## BeHgPbSe4 (space group Aem2, #39)
MACE-MPA-0 (machine-learned potential) results
volume per atom: 28.3 Å3/atom

## NaAg2LaP2 (space group P-3m1, #164)
vdW-DF2 results
calculated VBM–CBM gap: 0.48 eV